Simulation summary

We ran PET-OMat-S (machine-learned potential) on BaAu2Ga2 in I4/mmm and found that its bulk modulus K is 56 GPa. When Hg5S3Se2 in C2 is calculated with PBEsol, the bulk modulus K is 56 GPa. We ran PBEsol on Ag3CuZn12 in P4/mmm and found that its bulk modulus K is 103 GPa. When Mg2YGa4 in C2/c is calculated with PBEsol, the bulk modulus K is 63 GPa. When TiPdZnAl in F-43m is calculated with PBEsol, the bulk modulus K is 146 GPa. When HfRhNiZn in I-4m2 is calculated with MACE-MPA-0 (machine-learned potential), the bulk modulus K is 169 GPa. When Ba4CaTa3O12 in Im-3m is calculated with HSE12s, the bulk modulus K is 162 GPa. We ran PBEsol on MnIr4 in I4/m (remark: not the ground state) and found that its bulk modulus K is 306 GPa. When La2SbTe3 in P4/nmm is calculated with PBEsol, the bulk modulus K is 61 GPa. When RbNa2AsCl6 in R-3 is calculated with SevenNet-l3i5+D3(BJ) (machine-learned potential), the bulk modulus K is 14 GPa. When Cu4ZnHgGe2S2Se6 in Cm is calculated with PET-OMAD-S (machine-learned potential), the bulk modulus K is 67 GPa. We ran PBEsol on CaY2As2 in P4/mbm and found that its bulk modulus K is 71 GPa. We ran PET-OMAD-S+D3(BJ) (machine-learned potential) on CdZn2Se2Te in P3m1 and found that its bulk modulus K is 58 GPa. When Pd3Ge4 in R-3m is calculated with MACE-MPA-0 (machine-learned potential), the bulk modulus K is 101 GPa. When Fe2BiSbO8 in Immm is calculated with PET-OMat-S (machine-learned potential) (remark: not the ground state), the bulk modulus K is 162 GPa. When SrZrSb2O8 in Cmmm is calculated with SevenNet-l3i5+D3(BJ) (machine-learned potential), the bulk modulus K is 156 GPa. When CsRb2Au3As2 in R-3m is calculated with PBEsol, the bulk modulus K is 23 GPa. When CuZnBi in F-43m is calculated with PBEsol, the bulk modulus K is 78 GPa. When Sc4Pd2AuIn in R-3m is calculated with PBEsol, the bulk modulus K is 108 GPa. We ran rev-vdW-DF2 on Ba4As in Pm-3m and found that its bulk modulus K is 17 GPa. We ran MACE-MPA-0 (machine-learned potential) on Ca2Mn2P2N in C2/m and found that its bulk modulus K is 70 GPa. We ran MACE-MPA-0 (machine-learned potential) on NaCdPS4 in I-4 and found that its bulk modulus K is 24 GPa. When K3Au3As2 in R-3m is calculated with PET-OMat-S (machine-learned potential), the bulk modulus K is 19 GPa. When CuPdCo8Ni in Cm is calculated with EAM (force field), the bulk modulus K is 168 GPa.